DFT results

compound & space group & case & theory & remark & result \\
\hline
Ca₆PtO₈ (calcium platinum oxide) & Fm3̄m & neutral V(O) defect (6-fold site), simulation box of 30 atoms & vdW-DF2 & - & net spin magnetic moment per cell 0.000 Bohr magnetons; max. atomic spin moment m_s 0.000 Bohr magnetons \\
Sr-Ca compound Sr₈Ca & I4/mmm & (101) face, 10.6 Å thick film & r2SCAN+rVV10 & - & work function 2.52 eV \\
Sr-Pd-Zn-Ga compound SrPdZnGa₂ & I4̄m2 & (100) face, 8.7 Å thick film & HSE06 & doubtful: it includes the strain energy of another functional's geometry & surface formation energy 0.89 J/m^2 \\
α-Sn & Fd-3m & Fe substituting for Sn, 6.25% Fe & HSE06 & - & DOS near E_F (about ±0.4 eV) 0.192 states/eV per atom; net spin magnetic moment per cell 3.992 Bohr magnetons; max. atomic spin moment m_s 3.675 Bohr magnetons \\
ClFeO₂Sr & C2/m & neutral V(Fe) defect, 30 atoms per supercell, pure elements as reference & r2SCAN+rVV10 & not the ground state; doubtful: it includes the strain energy of another functional's geometry & energy of formation 4.25 eV \\
LaNiAgSi₂ (lanthanum nickel silver silicide) & P4/nmm & (100) face, 4.2 Å thick film & vdW-DF3-opt1 & doubtful: it includes the strain energy of another functional's geometry & surface formation energy 1.51 J/m^2 \\
SrRuFeO₆ (strontium ruthenium iron oxide) & P312 & Mn(Fe) defect, 1/6 substitution & r²SCAN & - & a-axis length 5.014 angstrom; c-axis lattice parameter 5.421 angstrom; average bond length at the dopant site (6 nearest neighbors) 1.891 angstrom; change in average atomic volume 0.058 % \\
Hg2SiTe4 & I-42m & (101) surface, 11.1 Å film & HSE06 & - & ionization potential 5.66 eV \\